m = 4 monophosphate tungsten bronze O8PW2; r2SCAN+U; plasma frequency 2.46 eV; Fermi-surface rms average of vF 6.96 ×10⁵ m/s; λ × ρ0 57.3 ×10⁻¹⁶ Ω m²; plasma frequency along the direction where it is lowest 0.19 eV; plasma frequency along the direction where it is highest 3.13 eV; resistivity–mean free path product along the best axis 36.0 ×10⁻¹⁶ Ω m²
CuFe3(PO4)4 (Pm); r2SCAN+U; mean combined spin moment of each Cu atom and the polarization it induces 2 μB
anti-Th3P4-type Bi3Nd4; r2SCAN+rVV10; magnitude of the Nd spin magnetic moment with spin-orbit coupling, excluding 4f moments 0.27 μB; net spin magnetic moment with spin-orbit coupling, excluding 4f moments 2.33 μB per formula unit
O10PSb5 (P2_12_12_1, no. 19); DFT (r2SCAN); electron effective mass m* 2.60 m_e
Al12AuMg16 (Cm, no. 8); DFT (r2SCAN); closest Au–Al contact distance 2.64 Å; minimum Al–Al interatomic distance 2.65 Å; closest Mg–Au contact distance 2.83 Å; closest Mg–Al contact distance 2.84 Å; minimum Mg–Mg interatomic distance 3.01 Å
GeH3K (P2_1/m, no. 11); DFT (r2SCAN); ΔHf -0.18 eV atom⁻¹
FLaSe (P-6m2, no. 187); DFT (r2SCAN); average net Bader charge per La atom 2.06 e; average net Bader charge per Se atom -1.24 e; average net Bader charge per F atom -0.82 e
CSiV3 (Cmcm, no. 63); DFT (r2SCAN); bulk modulus B 230 GPa
Zr3Pd2Zn (P4/mmm); DFT (r2SCAN); occupation n_4d per Zr atom 3.1; occupied Zr 4d band centre relative to EF -2.19 eV; occupation n_4d per Pd atom 9.2; occupied Pd 4d band centre relative to EF -3.88 eV; occupation n_3d per Zn atom 9.9; occupied Zn 3d band centre relative to EF -7.45 eV
K3Zn2PdF9 (P-3m1); DFT (r2SCAN); mh* (ab plane) 2.2 m_e
BrCa2NiO3 (P4/nmm, no. 129); r2SCAN+U+rVV10; ε′(633 nm) 3.2; imaginary relative permittivity (2nk) at 633 nm 1.3
Ba5Mo2O10 (Cc, no. 9); r2SCAN+U; net magnetic moment μ 0.00 μ_B/atom
BaCs2Pb2S4 (C2/m, no. 12); r2SCAN+rVV10; average volume of cesium atoms by Bader partitioning 38.6 Å^3; average volume of barium atoms by Bader partitioning 26.6 Å^3; average volume of lead atoms by Bader partitioning 28.4 Å^3; average volume of sulfur atoms by Bader partitioning 36.8 Å^3
Ir2Ti (Cmmm, no. 65); DFT (r2SCAN); shear modulus μ 141 GPa; modulus of elasticity in tension 364 GPa; Poisson coefficient 0.29; theoretical density 16.5 g/cm^3; bulk modulus 287 GPa; universal anisotropy factor AU 0.56
K8Br4Cl3 (C2/m); r2SCAN+rVV10; electron count per formula unit in the interstitial region 0.52
NiNpO8Sc2 (C2/m, no. 12); r2SCAN+U; abs(m_spin) on Ni (SOC) 1.02 μB; net μ_spin (SOC) 1.00 μB per formula unit
AuPdZn6 (P4/mmm, no. 123); DFT (r2SCAN) (remark: metallic, and in good metals electrons carry most of the heat); K/μ 3.31; longitudinal elastic wave velocity (vl) 4.17 km/s; shear wave velocity 1.93 km/s; average speed of sound 2.18 km/s; ΘD 267 K; amorphous limit of the lattice thermal conductivity 0.76 W m⁻¹ K⁻¹
Ge2La2Pd3 (C2/m, no. 12); DFT (r2SCAN); unscreened Drude ħω_p 3.56 eV; smallest principal value of unscreened ħω_p 2.34 eV; lowest plasmon energy 12.93 eV; percentage of solar radiation absorbed by an opaque slab 46 %; luminous transmittance of a 10 nm thick film 28 %; hyperbolic window width 0.00 eV
Co2InSc3 (P4/mmm, no. 123); DFT (r2SCAN); CIELAB lightness L* 74; color coordinate a* -2; CIELAB yellow-blue coordinate b* -1; C*ab 2
CrTe4Zr (P2/m, no. 10); r2SCAN+rVV10; total DOS at the Fermi energy calculated with SOC 0.36 per eV per atom
Cu2PdY4Zn (R-3m, no. 166); DFT (r2SCAN); elastic stiffness C11 125 GPa; elastic stiffness C12 54.1 GPa; elastic stiffness C13 52.1 GPa; elastic stiffness C33 126 GPa; elastic stiffness C44 36.2 GPa; elastic stiffness C14 -0.3 GPa
Sc5Fe2Te2 (Cmcm); DFT (r2SCAN); partial DOS of Sc 3d states at EF per eV and Sc atom 0.51; partial DOS of Fe 3d states at EF per eV and Fe atom 0.31; partial DOS of Te 5s states at EF per eV and Te atom 0.006; partial DOS of Te 5p states at EF per eV and Te atom 0.053
Ge4PdSr2Zn3 (P-4m2, no. 115); DFT (r2SCAN); average volume of strontium atoms by Bader partitioning 18.7 Å^3; average volume of palladium atoms by Bader partitioning 21.7 Å^3; average volume of zinc atoms by Bader partitioning 16.7 Å^3; average volume of germanium atoms by Bader partitioning 22.9 Å^3
IrRu5Ti6 (Immm, no. 71); DFT (r2SCAN); plasma frequency 4.08 eV; Fermi-surface rms average of vF 6.16 ×10⁵ m/s; λ × ρ0 18.8 ×10⁻¹⁶ Ω m²; plasma frequency along the direction where it is lowest 3.85 eV; plasma frequency along the direction where it is highest 4.22 eV; resistivity–mean free path product along the best axis 17.2 ×10⁻¹⁶ Ω m²